{"compound": "GaP", "space_group": "F-43m, cubic", "system": "P PKA, PKA bonded to 4 Ga, 144-atom supercell, 0 K, recoil along [-0.08 -1 -0.75], 33° from the direction to a bonded neighbor, impact parameter 0.6 Å relative to the P atom 3.8 Å ahead", "method": "r2SCAN molecular dynamics", "remark": "not checked against measurements; from the kinematics of one head-on collision with a free atom", "threshold Xe ion energy for any lasting displacement damage [eV]": 31.9, "minimum electron kinetic energy to reach the recoil threshold for any residual lattice damage [keV]": 227}
{"compound": "MoS2", "system": "S PKA, 2H stacking, CN = 3 (Mo), 150-atom cell, 0 K, cell parameters from r2SCAN+rVV10, launched in the [-1 0.04 0.96 0.42] direction, 4° off the nearest bond, miss distance 0.2 Å from the Mo atom 2.4 Å in front", "method": "r2SCAN molecular dynamics", "remark": "not checked against measurements; from the kinematics of one head-on collision with a free atom", "threshold Xe ion energy for any lasting displacement damage [eV]": 37.6, "minimum electron kinetic energy to reach the recoil threshold for any residual lattice damage [keV]": 273}
{"compound": "Sb2Te3", "system": "Te PKA, tetradymite, CN = 3 (Sb), 140-atom cell, T = 0 K, r2SCAN+rVV10 cell parameters, knock-on direction ≈3° off [000-1] and 121° off the line to a bonded neighbour, straight path missing the Sb atom 4.8 Å ahead by 2.2 Å", "method": "r2SCAN molecular dynamics", "remark": "not checked against measurements; from the kinematics of one head-on collision with a free atom", "threshold Xe ion energy for any lasting displacement damage [eV]": 10.4, "minimum electron kinetic energy to reach the recoil threshold for any residual lattice damage [keV]": 427}
{"compound": "SiO2", "system": "O PKA, α-quartz lattice, CN = 2 (Si), N_atoms = 180, T = 0 K, angle of recoil to one of the atom's bond axes (toward that neighbor) ≈ 3°, to an outward bond vector = 3°, to the c axis = 71°, impact parameter b = 0.1 Å for Si at 1.6 Å along the recoil direction", "method": "r2SCAN molecular dynamics", "remark": "this method missed its lab check in oxides; the pseudopotentials are a few % off in the closest collision; from the kinematics of one head-on collision with a free atom", "threshold Xe ion energy for any lasting displacement damage [eV]": 127, "minimum electron kinetic energy to reach the recoil threshold for any residual lattice damage [keV]": 281}
{"compound": "WS2", "system": "S PKA, 2H polytype, coordinated by 3 W, 150-atom supercell, T = 0 K, r2SCAN+rVV10 lattice parameters, recoil direction about 3° from [10-10] and 65° from the direction to a bonded neighbor, impact parameter 1.4 Å with the W atom 3.7 Å ahead", "method": "r2SCAN molecular dynamics", "remark": "not checked against measurements; may be off, as a trajectory didn't conserve energy well; from the kinematics of one head-on collision with a free atom", "threshold Xe ion energy for any lasting displacement damage [eV]": 37.6, "minimum electron kinetic energy to reach the recoil threshold for any residual lattice damage [keV]": 273}